Calculated properties

Formula	Space group	System	Functional	Remark	Result
rhombohedral AuNi₂Sn₄	R3̄m	-	HSE12	-	density of states within about 0.4 eV of the Fermi energy 0.277 states/eV per atom
monoclinic Ir₁₅SbSi₂₀	Cm	-	LAK	-	density of states within about 0.4 eV of the Fermi energy 0.175 states/eV per atom
monoclinic HfN₂Ti	C2/m	-	DFT (r2SCAN)	-	density of states within about 0.4 eV of the Fermi energy 0.379 states/eV per atom
trigonal Pt₃Si₆Ti	P3m1	neutral platinum vacancy (V_Pt) (site 1 of 3), calculated in a cell of 30 atoms	DFT (r2SCAN)	-	density of states within about 0.4 eV of the Fermi energy 0.369 states/eV per atom
rhombohedral BaCuSr₂	R3m	substitutional sodium on the strontium site (Na_Sr) (site 1 of 2), on 1 of 14 sublattice sites	DFT (r2SCAN)	-	density of states within about 0.4 eV of the Fermi energy 0.972 states/eV per atom
tetragonal Al₃Ga₄Sr₂Zn	P4̄m2	neutral aluminum vacancy (V_Al) (5-fold site), calculated in a cell of 30 atoms	optPBE-vdW	-	density of states within about 0.4 eV of the Fermi energy 0.331 states/eV per atom
hexagonal P₄Ru₆Y	P6̄m2	neutral phosphorus-on-ruthenium antisite (P_Ru) (11-fold site), calculated in a cell of 33 atoms	DFT-PBEsol	-	density of states within about 0.4 eV of the Fermi energy 0.416 states/eV per atom
La2PdCu3As4	P-4m2	Ba substituting for La, 1 in 8	r2SCAN+SOC	-	density of states within about 0.4 eV of the Fermi energy 0.329 states/eV per atom
CaRhAl5	P4/mmm	Ga substituting for Al (12-fold site), 1 in 20	rev-vdW-DF2	doubtful	density of states within about 0.4 eV of the Fermi energy 0.346 states/eV per atom
monoclinic B₂FeNi₃	C2	-	vdW-DF-cx	-	density of states within about 0.4 eV of the Fermi energy 0.707 states/eV per atom; spin polarization near the Fermi level -24.44 %; largest local magnetic moment (spin contribution) 1.890 μB
YNbAsO	P4/nmm	neutral As vacancy, 32-atom cell	AM05	-	density of states within about 0.4 eV of the Fermi energy 0.382 states/eV per atom
Hf2Zr3C2N3	R3m	F substituting for C (next to 3 Hf and 3 Zr), 1 in 8	DFT-PBEsol	-	density of states within about 0.4 eV of the Fermi energy 0.285 states/eV per atom
GeBi2Se4	R-3m	neutral Se-on-Bi antisite, under +0.8% of biaxial strain in the (0001) plane (on the ordered crystal's own axes), 28-atom cell	DFT (r2SCAN)	-	density of states within about 0.4 eV of the Fermi energy 0.391 states/eV per atom
CsCl-type RhIn	Pm-3m	-	LAK	-	density of states within about 0.4 eV of the Fermi energy 0.495 states/eV per atom
hexagonal In₇Sn₃	P6₃mc	substitutional lead on the indium site (Pb_In) (6-fold site), on 1 of 28 sublattice sites	hybrid DFT (HSE06)	-	density of states within about 0.4 eV of the Fermi energy 0.436 states/eV per atom
monoclinic Hf₂N₃Ti	P2₁/m	-	DFT-PBEsol	-	density of states within about 0.4 eV of the Fermi energy 0.354 states/eV per atom
trigonal HfN₆Nb₃V₂	P3m1	-	r2SCAN+D3(BJ)-ATM+SOC	-	density of states within about 0.4 eV of the Fermi energy 0.304 states/eV per atom
NbW3Mo8	Cmmm	V substituting for Mo (next to 6 Mo and 2 Nb), 4.17% V	SCAN+rVV10	doubtful	density of states within about 0.4 eV of the Fermi energy 0.473 states/eV per atom
orthorhombic CMo₂	Pbcn	-	DFT (r2SCAN)	-	density of states within about 0.4 eV of the Fermi energy 0.546 states/eV per atom
tetragonal Ir₃W₂Zn	P4/mmm	neutral nitrogen interstitial (Nᵢ), calculated in a cell of 24 atoms	DFT (r2SCAN)	-	density of states within about 0.4 eV of the Fermi energy 0.428 states/eV per atom
rhombohedral S₂Sc₃	R3̄m	neutral sulfur vacancy (V_S), calculated in a cell of 35 atoms	r2SCAN+D3(BJ)	-	density of states within about 0.4 eV of the Fermi energy 0.767 states/eV per atom
Ta5Mo3	I4mm	W substituting for Ta (site 1 of 4), 1 in 20	DFT-PBEsol	-	density of states within about 0.4 eV of the Fermi energy 0.819 states/eV per atom
tetragonal Pd₅Se₈	I4̄m2	neutral selenium interstitial (Seᵢ), calculated in a cell of 26 atoms	OFR2	-	density of states within about 0.4 eV of the Fermi energy 0.440 states/eV per atom
orthorhombic AlLaPt	Pnma	-	hybrid DFT (HSE06)	-	density of states within about 0.4 eV of the Fermi energy 0.416 states/eV per atom
hexagonal AgBiYb	P6₃mc	substitutional lead on the bismuth site (Pb_Bi), on 1 of 12 sublattice sites	hybrid DFT (HSE06)	doubtful	density of states within about 0.4 eV of the Fermi energy 0.105 states/eV per atom
cubic Bi₃Y₄	I4̄3d	substitutional antimony on the bismuth site (Sb_Bi), on 1 of 12 sublattice sites	DFT (r2SCAN)	-	density of states within about 0.4 eV of the Fermi energy 0.925 states/eV per atom
monoclinic AgInSn₂Te₄	P2/m	neutral tin-on-tellurium antisite (Sn_Te) (next to 1 Ag, 2 In and 3 Sn), calculated in a cell of 32 atoms	r2SCAN+SOC	-	density of states within about 0.4 eV of the Fermi energy 0.354 states/eV per atom
monoclinic GeIn₂SnTe₄	P2/m	-	mBEEF	-	density of states within about 0.4 eV of the Fermi energy 0.394 states/eV per atom
rhombohedral Cr₃Hf₂Mn	R3̄m	neutral chromium vacancy (V_Cr), calculated in a cell of 24 atoms	DFT (r2SCAN)	-	density of states within about 0.4 eV of the Fermi energy 0.866 states/eV per atom
orthorhombic AsTi₂	Pnma	-	hybrid DFT (HSE06)	-	density of states within about 0.4 eV of the Fermi energy 0.559 states/eV per atom
cubic Al₂Pd	Fm3̄m	substitutional indium on the aluminum site (In_Al), on 1 of 32 sublattice sites	SOGGA	doubtful	density of states within about 0.4 eV of the Fermi energy 0.341 states/eV per atom
tetragonal Ag₄IrPt₁₁	P4/mmm	pair arrangement: intermediate	DFT (r2SCAN)	-	density of states within about 0.4 eV of the Fermi energy 0.812 states/eV per atom; pair interaction energy E_int (negative values indicate attraction) 0.072 eV